DFT results

With DFT-r2SCAN, we obtain for the (10-10) face of ReAu5Bi3Sb3As6 (P-3) a surface energy of 0.42 J/m2.
With DFT-PBEsol, we obtain for the (011) face of PaVO5 (Pbcm) a surface energy of 0.69 J/m2.